La₂CoAg in P2₁/m, (010) facet, 11.1 Å thick by r2SCAN => electron work function 2.64 eV
Hf6NO in R-3, (11-20) surface, 11.0 Å film by r²SCAN+D3(BJ) => electron work function 3.38 eV
Y₂PdGa in P4/mmm, (110) facet, 7.4 Å thick by r2SCAN => electron work function 3.41 eV
VRh₂ in Pnma, (010) facet, 8.1 Å thick by PBEsol => electron work function 4.88 eV
ThPt2 in I4/mmm, (001) surface, 7.2 Å film by r2SCAN => electron work function 3.54 eV
Ni₈N in Fm3̄m, (111) facet, 8.2 Å thick by optPBE-vdW => electron work function 5.38 eV
BaSrPd₂P₂ in P3̄m1, (112̄0) facet, 4.1 Å thick by HISS => electron work function 2.47 eV
Y₂CuAl₃ in P6₃/mmc, (101̄0) facet, 14.3 Å thick by BEEF-vdW => electron work function 3.42 eV
MgCu₅ in C2/m, (100) facet, 11.6 Å thick by r2SCAN => electron work function 4.32 eV
GdCu2In in Fm-3m, (110) surface, 9.3 Å film by PBEsol+U => electron work function 3.53 eV
Zr₄PtSi in P4/mcc, (101) facet, 6.2 Å thick by WC => electron work function 3.19 eV
Sc₅Co₂In₄ in Pbam, (100) facet, 11.2 Å thick by LDA => electron work function 3.82 eV